{"formula": "hydroxylated bixbyite In₂O₃(111) (3.4 bridging OH nm⁻²)", "case": "reaction O-H* + Ti(OiPr)4 → O-Ti(OiPr)3* + iPrOH (first ligand exchange), 1.78 nm² cell", "xc": "r2SCAN+rVV10", "remark": "not checked against measurements", "E_ads before reaction (negative = bound) [eV]": -2.38, "reaction energy after desorption of the gaseous product, relative to the separated reactants [eV]": -1.43, "best-site reaction energy including product desorption, from separated reactants to separated products (best of the sites found) [eV]": -1.78, "reaction energy from separated reactants to adsorbed products, before desorption [eV]": -2.93, "energy of desorption of the gaseous product [eV]": 1.50}
{"formula": "amorphous Al₂O₃ surface bearing 7.2 OH groups per nm²", "case": "reaction O-H* + Ta(NMe2)5 → O-Ta(NMe2)4* + HNMe2 (Ta(NMe2)5 = pentakis(dimethylamido)tantalum), 1.11 nm² cell", "xc": "rev-vdW-DF2//r2SCAN+rVV10", "remark": "r2SCAN+rVV10 missed its lab check on barriers; one patch of a glass that a learned potential made; other bonds change too; the slab has a lower form", "transition-state level, with the zero of energy at the separated reactants [eV]": -1.03}
{"formula": "amorphous In-Ga-O with In:Ga = 2:1", "case": "In atom (neighbours O at 2.07, 2.13, 2.19, 2.20 and 2.25 Å; H at 1.85 Å; nearest metal In at 3.13 Å; 1.85 Å from the defect) at interstitial H (charge -1; as H on metal; nearest metals In at 1.9 Å, Ga at 2.4 Å, In at 2.6 Å, Ga at 2.9 Å and In at 3.0 Å)", "xc": "DFT (r2SCAN)", "remark": "such values missed their lab check, which had only other elements; a learned potential made the glass; usually not the lowest form at this charge", "quadrupole coupling constant C_Q of ¹¹⁵In [MHz]": -121, "EFG asymmetry parameter η": 0.53}
{"formula": "amorphous SiO2 with 4.1 OH per nm²", "case": "reaction Ru(chd)(CO)3 → Ru(chd)(CO)2* + CO (Ru(chd)(CO)3 = tricarbonyl(1,3-cyclohexadiene)ruthenium) at a full inhibitor layer of butylphosphonic acid (bound by BuPO3H2 + OH* → PC4H10O3* + H2O; 3.4 per nm²), less one molecule per cell,, 1.45 nm² cell, gas at 10 Pa", "xc": "transition-state theory on rev-vdW-DF2//r2SCAN+rVV10", "remark": "not checked against measurements; from a constrained structure, not a true saddle; one patch of a glass that a learned potential made; the slab has a lower form; with estimated vibrations", "log10 of the net rate per site in s⁻¹ at 150 °C, ignoring competing reactions": -19.7, "log10 of the net rate per site in s⁻¹ at 250 °C, ignoring competing reactions": -16.0, "log10 of the net rate per site in s⁻¹ at 350 °C, ignoring competing reactions": -13.4}
{"formula": "F in place of one Ti atom 2.2 Å below the TiN(100) surface", "case": "F relaxes off the site", "xc": "rev-vdW-DF2", "remark": "this method missed its lab check on pure metals; metastable, as a structure with a displaced host atom lies lower", "reaction energy for substituting F for Ti, consuming HF(g) and yielding ½ H₂(g) and Ti(s) [eV]": 5.58}
{"formula": "surface reaction CH₃CHCH* → CH₂CHCH* + H* on the Ni-terminated δ-Ni₂Si(100) surface (axes b < a < c)", "xc": "optB88-vdW//rev-vdW-DF2", "remark": "the same calculation in rev-vdW-DF2 missed its lab check", "intrinsic activation energy of the surface step, from the adsorbed reactant [eV]": 0.94}
{"formula": "Si(100)-(2×1) with one OH and one H coadsorbed on each dimer in a non-alternating arrangement along the row", "case": "F atom (bonded to Hf; one of 4 alike) of intact adsorbed HfF4, coverage 0.85 per nm²", "xc": "r2SCAN ΔSCF on r2SCAN+rVV10 geometries", "remark": "not checked against measurements", "F 1s core-level shift with respect to Hf-bound F in gaseous HfF₄ [eV]": -3.19, "initial-state contribution to the F 1s core-level shift relative to F bonded to Hf in gas-phase HfF₄ [eV]": -1.76, "core-hole screening part of the F 1s CLS relative to F bonded to Hf in an isolated HfF₄ molecule [eV]": -1.43}
{"formula": "the reaction Ru(CH3)* → Ru* + CH3* on Ru(0001)", "xc": "harmonic transition-state theory on r2SCAN+rVV10//rev-vdW-DF2", "remark": "the same calculation in rev-vdW-DF2 missed its lab check on barriers", "base-10 logarithm of the forward reaction rate constant in s⁻¹ at 200 °C": 6.6, "base-10 logarithm of the forward reaction rate constant in s⁻¹ at 300 °C": 7.5, "base-10 logarithm of the forward reaction rate constant in s⁻¹ at 400 °C": 8.2, "log10 of the backward rate constant in site⁻¹ s⁻¹ at 300 °C and unit coverages": 7.5}